First-principles data

We ran HSE06 on a neutral missing Pb atom (next to 3 S and 3 Se) in SnPb7S6Se2 (P-1, No. 2) (32-site supercell) and found that its avg. 1NN radial relaxation around the defect (+ outward, − inward) is 0.117 angstrom and its maximum host-atom displacement is 0.372 angstrom.
When H2MnP2O7 (C2/c, No. 15) is calculated with PBEsol+DMFT, the largest local d moment surviving at long times in the paramagnet is 4.870 μB and the maximum instantaneous local moment of a d shell is 4.883 μB.
When GaAuZr (P-6m2, No. 187) is calculated with PBEsol, the computed bandgap energy is 0.00 eV.
We ran LDA on Sb replacing Sn (site 4 of 5) in Sn5Ge3Si4 (P3m1, No. 156) (6.67% Sb-doped) (remark: doubtful) and found that its total spin magnetic moment of the cell is 0.001 μB and its max. atomic spin moment m_s is 0.000 μB.
When In6Y2La (10-10) (P6/mmm, No. 191) (14.7 Å thick film) is calculated with MS-PBEl, the computed bandgap energy is 0.00 eV.
When a neutral missing C atom in Y4SnC2Bi (P-6m2, No. 187) (32-atom simulation cell, with respect to the elemental phases) is calculated with PBEsol, the E_f is 1.23 eV.
We ran r2SCAN on the (010) surface of Ru3NiAl6 (Amm2) (6.5 Å film) and found that its surface energy γ is 1.92 J m-2.
We ran SG4 on La2NiAgZn (P21/m) and found that its electronic DOS in a window of about ±0.2 eV centered on the Fermi energy is 0.816 states/eV per atom.
When Sb replacing Bi (next to 6 Hf) in ordered Hf1.5Zr0.5BiP (P3m1, No. 156) (25% Sb-doped) is calculated with r2SCAN, the lattice constant a is 3.838 angstrom, the unit-cell edge length c is 13.34 angstrom, the ⟨d⟩ from the doped site to its 6 NNs is 2.931 angstrom and the per-atom volume change ΔV/V_0 is -0.826 %.
When Ga6FeY2 (111) (Fm-3m, No. 225) (14.8 Å thick film) is calculated with HSE06, the computed bandgap energy is 0.00 eV.
We ran HSE06 on ordered Na0.5Li0.5VSe0.25S1.75 (Cm, No. 8) and found that its computed bandgap energy is 0.73 eV.
When Bi replacing Se in AgYBaSSe2 (Cmcm, No. 63) (1 of 12 replaced) is calculated with r2SCAN+rVV10, the total spin magnetic moment of the cell is 1 μB and the max. atomic spin moment m_s is 0.271 μB.
When Pb replacing Sb in GaTi3Zr3Sb2 (P-62m, No. 189) (1 of 6 replaced) is calculated with HSE06, the substitution energy is 1.61 eV.
When Cd replacing Ni in L12 FeNi3 (1 of 24 replaced) is calculated with PBEsol, the substitution energy is 1.36 eV.
When GaIr2LaGe (100) (P4/nmm, No. 129) (8.4 Å thick film) is calculated with rev-vdW-DF2, the work function is 4.04 eV.
When a neutral missing Al atom (next to 3 N) in Al5N4As (Cm, No. 8) (30-site supercell) is calculated with mBEEF, the electronic DOS in a window of about ±0.4 eV centered on the Fermi energy is 0.193 states/eV per atom.